Computed values

CdRhBa(201) [C2/m, No. 12] by DFT (r2SCAN) => WF 3.14 eV
Be4IrV(11-20) [P63mc, No. 186] by DFT (r2SCAN) => WF 4.85 eV
Cu2PtSc3(10-10) [P-3m1, No. 164] by DFT (r2SCAN) => WF 3.37 eV
Al2In2Ba(112) [I4/mmm, No. 139] by DFT (r2SCAN) => WF 3.69 eV
Y4N3(01-18) [R-3m, No. 166] by r²SCAN+rVV10 => WF 2.49 eV
In5Pt2Sc4(10-1) [P2/m, No. 10] by DFT (r2SCAN) => WF 4.44 eV
Ag4SrSi2(041) [Cmmm, No. 65] by DFT (r2SCAN) => WF 3.67 eV
CuAl2-type dichromium boride(310), spin-paired calculation by DFT (r2SCAN) => WF 4.66 eV [experimental value: Cr2B (phase not stated): work function 2.58 eV (298 K)]
BiScSe2 [R-3m], (01-12) surface by r²SCAN+rVV10 => WF 4.45 eV
ErRhIn [P-62m], (10-10) surface by DFT (r2SCAN) => WF 3.43 eV
Hf2S [P63/mmc], (0001) surface by r²SCAN+rVV10 => WF 4.99 eV
Ru6Nb2B(111) [Fm-3m, No. 225] by DFT (r2SCAN) => WF 4.97 eV
Ag6CaGe2(10-12) [P-3m1, No. 164] by r²SCAN+rVV10 => WF 3.92 eV
Ni2Mg3Sc2(010) [Cmmm, No. 65], spin-paired calculation by DFT (r2SCAN) => WF 3.65 eV
AlNiTa4(111) [P4/mcc, No. 124], spin-paired calculation by DFT (r2SCAN) => WF 4.18 eV
PtGd3(021) [Pnma, No. 62] by DFT (r2SCAN) => WF 3.25 eV